{"formula": "Si₄CSn₃", "sg": "Pmm2", "case": "-2% biaxial strain parallel to (001)", "xc": "GFN1-xTB (tight binding)", "ΔE vs. the undeformed cell [meV per atom]": 6.787, "average in-plane normal stress (+ tensile, − compressive) [GPa]": -2.450}
{"formula": "Ag₆CdGa", "sg": "P4/mmm", "xc": "LDA", "E_form [eV per atom]": -0.05}
{"formula": "MgMnRu2", "sg": "R-3m", "case": "+3% biaxial strain in the (0001) plane, other dimensions held", "xc": "BEEF-vdW", "net magnetization [μB per atom]": 0.00}
{"formula": "SiN₂", "sg": "Pa3̄", "case": "uniaxial [001] strain of -2.4%", "xc": "GFN1-xTB (tight binding)", "remark": "doubtful", "electron band mass [m_0]": 1.68}
{"formula": "SrPtCd₆", "sg": "P4/mmm", "case": "lattice parameters set to SrPtIn₆ values", "xc": "r2SCAN", "avg. NN distance rNN [angstrom]": 2.903, "average distance from the Cd site to its first coordination shell [angstrom]": 3.055}
{"formula": "Sc₃IrZn₂", "sg": "I4/mmm", "case": "+2% biaxial (001) strain at constant perpendicular cell length", "xc": "PET-OMat-S (machine-learned potential)", "ΔE vs. the undeformed cell [meV per atom]": 9.361, "average in-plane normal stress (+ tensile, − compressive) [GPa]": 4.001}
{"formula": "La₉Ni₂Sn₃", "sg": "P3̄m1", "xc": "PET-OMat-S (machine-learned potential)", "elastic stiffness constant C44 [GPa]": 16.53, "ν_VRH": 0.304, "polycrystalline P-wave velocity [km s⁻¹]": 3.049, "transverse sound velocity vt of the polycrystalline aggregate [km s⁻¹]": 1.618, "elastic-constant Debye temperature TD [K]": 170.8}
{"formula": "HfFeRhTl", "sg": "F4̄3m", "xc": "PBEsol", "B0 [GPa]": 188}
{"formula": "Sn₄CSi₃", "sg": "Amm2", "xc": "PBEsol", "calculated electronic band gap [eV]": 0.00}
{"formula": "Bi₂O₂Te", "sg": "I4/mmm", "case": "+2.4% biaxial strain parallel to (100)", "xc": "HSE06", "calculated electronic band gap [eV]": 0.00}
{"formula": "CS2", "sg": "Cmce", "case": "at 4 GPa", "xc": "TASK", "electron band mass [m_0]": 0.90}
{"formula": "Rb₂Ag₂HfSe₄", "sg": "C222", "xc": "r2SCAN", "electron band mass [m_0]": 0.35}